DFT results

[r2SCAN+D4] PtTe (P-3m1, No. 164): ΔEf = -0.19 eV/atom
[r2SCAN+rVV10] TlCdCl3 (thallium cadmium chloride) (Pnma, No. 62): ΔEf = -1.35 eV/atom
[r2SCAN+rVV10] ZrW2O8 (zirconium tungstate) (P2_1/m, No. 11): ΔEf = -2.62 eV/atom
[r²SCAN] cubic copper ferrite: ΔEf = -1.31 eV/atom [measured: CuFe2O4 (phase not stated): formation enthalpy = -231.35 kcal/mol, or -1.4332 eV/atom (298 K)]
[r²SCAN] KSrSiTe3 (Cmce): ΔEf = -1.11 eV/atom
[r²SCAN] V3S4 (trivanadium tetrasulfide) (P1, No. 1): ΔEf = -1.22 eV/atom
[r²SCAN] Mn3FeTa2N6 (P21): ΔEf = -0.77 eV/atom
[r²SCAN] CuSc6Hf2N9 (R-3m, No. 166): ΔEf = -1.93 eV/atom
[r2SCAN+rVV10] KNdCl4 (P4/mmm, No. 123): ΔEf = -2.57 eV/atom
[r²SCAN] Pt3In5 (I4/m, No. 87): ΔEf = -0.57 eV/atom
[r²SCAN] Cr4GaB4 (P-4m2, No. 115): ΔEf = -0.32 eV/atom
[r2SCAN+rVV10] Tl2Ti2O7 (Fd-3m): ΔEf = -2.16 eV/atom